Calculated properties

1. triclinic TiBr2Cl in P1: rVV10 bulk modulus 22 GPa
2. hexagonal LaCaNi4In2 in P-6m2: PBEsol bulk modulus 63 GPa